Computed values

formula & symmetry & system & theory & remark & result \\
\hline
hP12-WB2 & P63/mmc & Bi substituting for W, 6.25% Bi & MS1 & - & density of states within about 0.4 eV of the Fermi level 0.278 states/eV per atom \\
(10-10)-oriented YbZnPb surface & P6₃mc, No. 186 & 4.1 Å film & r²SCAN & - & surface energy 0.93 J/m2 \\
ScCu₂InO₄ & C2/m, No. 12 & Cd_{Sc}, 1 in 4 & r²SCAN & - & lattice constant a 11.67 Å; lattice constant b 3.279 Å; lattice constant c 11.37 Å; mean distance from the doped site to its 6 nearest neighbours 2.299 Å; change in volume per atom 1.545 % \\
BaPtSn₃ & I4mm, No. 107 & Sb_{Sn} (8-fold site), 1 in 15 & r2SCAN+SOC & doubtful: it includes the strain energy of another functional's geometry & substitution energy -0.01 eV \\
ScNi6Ge4 & P-6m2 & Bi substituting for Ge (9-fold site), 1 in 12 & HSE06 & doubtful: it includes the strain energy of another functional's geometry & substitution energy 2.16 eV \\
MgSeO₄ & I-4, No. 82 & vanadium-on-Se substitution, 1 in 8 & r2SCAN+rVV10 & doubtful: it includes the strain energy of another functional's geometry & substitution energy -3.81 eV \\
(110)-oriented WPtNi surface & I4mm, No. 107 & 3.8 Å film & r²SCAN & - & work function 4.79 eV \\
Hf3S4Se2 & P31m & sheet, 2 layers & rVV10 & - & cleavage energy 0.39 J/m2 \\
Mg₄Ti₂SiGeN₈ & Pm, No. 6 & - & PBEsol & - & hole mass (harmonic mean over directions) 1.548 m_e; energy of mixing from Mg2TiSiN4 and Mg2TiGeN4 in the Pmn21 structure 1.962 meV/atom \\
(001)-oriented Gd₂S₃ surface & Pnma, No. 62 & 7.5 Å film & HSE12 & - & net magnetic moment 2.80 μB/atom \\
Mo₈P₅ & Pm, No. 6 & C_{P} (site 3 of 5), 1 in 10 & HSE06 & - & density of states within about 0.4 eV of the Fermi level 0.419 states/eV per atom \\
Li₇AuN₂ & Cmmm, No. 65 & O_{N}, 1 in 12 & HSE06 & - & calculated widest gap near the Fermi level 0.367 eV; calculated gap between filled and empty levels 0.000 eV \\